Calculated properties

rhombohedral Au2AgZn (space group R-3m, no. 166), (11-20) surface, 8.6 Å film; DFT (LDA) (remark: doubtful: it includes the strain energy of another functional's geometry); surface energy: 1.64 J m-2
orthorhombic ordered Cs0.75Na0.25Te (space group Immm, no. 71), (0 1 0) surface, 9.7 Å film; MACE-MPA-0 (machine-learned potential); surface energy: 0.26 J m-2
Au2Sn3 (space group R-3c), (11-20) surface, 10.9 Å film; DFT (PBEsol); surface energy: 0.77 J m-2
monoclinic La6GeSe5 (space group C2/m, no. 12), (0 1 0) surface, 6.4 Å film; DFT (PBEsol); surface energy: 0.90 J m-2
CaIrIn2 (space group Cmcm), (010) surface, 10.4 Å film; GAM (remark: doubtful: it includes the strain energy of another functional's geometry); surface energy: 0.58 J m-2
monoclinic Ti7Mn2 (space group C2/m, no. 12), (1 1 0) surface, 11.5 Å film; hybrid DFT (HSE06) (remark: doubtful: it includes the strain energy of another functional's geometry); surface energy: 2.39 J m-2
orthorhombic TiPt2 (space group Immm, no. 71), (0 1 0) surface, 5.7 Å film; MEAM (force field); surface energy: 3.00 J m-2
tetragonal Nb2Rh (space group I4/mcm, no. 140), (1 0 0) surface, 12.4 Å film; SevenNet-0 (machine-learned potential); surface energy: 2.15 J m-2